According to r2SCAN on HSE06 geometries, the H-N pair (Hᵢ–N_{C}) in C (Fd-3m) (charge +1, spin 1/2, about C3v symmetry, nucleus: C with 1 H at 1.20 Å and 3 C at 1.48 Å, with the most spin) (remark: in a test radical the isotropic part was over 25% off the all-electron value) has a ¹³C Fermi contact term a of 115 MHz and a dipolar ¹³C hyperfine coupling constant T (A∥ = a_iso + 2T) of 66.3 MHz.
At the PBEsol on HSE06 geometries level, the H-C pair (Hᵢ–C_{Si}) in 4H-SiC (4H polytype, charge 0, spin 1/2, on the hexagonal site of Si, about Cs symmetry, nucleus: C with 4 Si at 1.88 to 1.89 Å, 4.35 Å from the atom with the most spin, mean of 2 alike) shows a ¹³C Fermi contact term a of 22.3 MHz, a dipolar ¹³C hyperfine coupling constant T (A∥ = a_iso + 2T) of 1.74 MHz and an atomic spin population (Voronoi partitioning) of 0.020 electrons.